Computed values

ScPt7Si2 (I4/mmm) by r2SCAN -> ΔE_f -0.94 eV atom⁻¹
CaRhAs (I4_1md, No. 109) by r2SCAN -> ΔE_f -0.98 eV atom⁻¹
La2Ni3RuSb4 (P-4m2, No. 115) by r2SCAN -> ΔE_f -0.69 eV atom⁻¹
CoRuS2 (P-4m2, No. 115) by r2SCAN+rVV10 -> ΔE_f -0.37 eV atom⁻¹
Sr2Pt4In3Sb (P-4m2, No. 115) by r2SCAN -> ΔE_f -0.81 eV atom⁻¹
CaHfZn17 (R3m, No. 160) by r2SCAN -> ΔE_f -0.17 eV atom⁻¹
filled skutterudite PrOs4P12 by r2SCAN -> ΔE_f -0.68 eV atom⁻¹
Cs3TlAu6S5 (P31m) by r2SCAN+rVV10 -> ΔE_f -0.61 eV atom⁻¹
BaPdZnSn2 (I-4m2) by r2SCAN -> ΔE_f -0.59 eV atom⁻¹
ThPuP2 (R-3m, No. 166) by r2SCAN -> ΔE_f -1.68 eV atom⁻¹
Cs4In2S5 (P-1) by r2SCAN+rVV10 -> ΔE_f -1.28 eV atom⁻¹
V12RhSi3 (Pmmm, No. 47) by r2SCAN -> ΔE_f -0.47 eV atom⁻¹